bare W(110), MoO2Cl2 adsorbed on a full inhibitor layer of dichlorodimethylsilane (bound by SiMe2Cl2 → SiC2H6* + 2 Cl*; 2.0 per nm²), less one molecule per cell,, 1.48 nm² cell / transition-state theory on rev-vdW-DF2//r2SCAN+rVV10 (remark: not checked against measurements; with estimated vibrations) / Arrhenius desorption activation energy of the intact molecule at 400 °C 4.28 eV / log10[k_des,mol (s⁻¹)] at 250 °C -23.2 / log10[k_des,mol (s⁻¹)] at 400 °C -14.0 / log10[k_des,mol (s⁻¹)] at 550 °C -8.2
polar orthorhombic (Pca21) ZrO₂ with La on 6.25% of the cation sites and compensating vacancies on 1.56% of the O sites, (111) film, biaxial strain ε = +2%, one quasi-random cation arrangement in a Zr₃₀La₂O₆₃ cell / DFT-r2SCAN (remark: not checked against measurements) / mean static dielectric constant at fixed strain 32.2 / static dielectric constant perpendicular to the film plane at constant strain 31.0 / average high-frequency dielectric constant ε∞ 4.96 / κ along the long axis a (static, fixed strain) 24.0 / low-frequency dielectric constant along [010], clamped cell 32.9 / clamped static relative permittivity along the polar axis c 39.6
the Si vacancy on Ca/Si-terminated CrB-type CaSi(001), ideal cut / r2SCAN + transition-state theory with r2SCAN vibrations (remark: this method missed its lab check on pure metals' adatoms; may not be converged with the cell's size; uses lower magnetic states in which it wasn't relaxed; this ideal face wouldn't be stable in equilibrium) / log10 of the defect diffusion coefficient along [100] in cm²/s at 300 °C -16.7
non-crystalline In-Zn oxide of metal composition In:Zn = 1:3, Zn atom (bonded to 4 O; 3.74 Å from the defect) at an O vacancy (charge 0; the missing O was bonded to 2 In and 2 Zn; nearest metals Zn at 1.5 Å, In at 1.9 Å, In at 2.4 Å, Zn at 2.6 Å and Zn at 3.0 Å) / HSE06 on r2SCAN geometries (remark: such values missed their lab check; a learned potential made the glass; it may ionize in a larger cell; includes a lasting rearrangement of the glass) / ⁶⁷Zn quadrupole coupling constant (C_Q) -26.5 MHz